DFT results

formula; space group; method; result
IrTeI; P3m1, No. 156; rev-vdW-DF2; density ρ 9.00 g/cm³
Eu2PCl; R-3m, No. 166; r²SCAN+rVV10; "maximum local moment m_max 6.78 Bohr magnetons; μ0M 1.54 T; absolute value of the spin polarization at EF 91 %; min(E_non-FM) − EFM 20 meV per magnetic atom"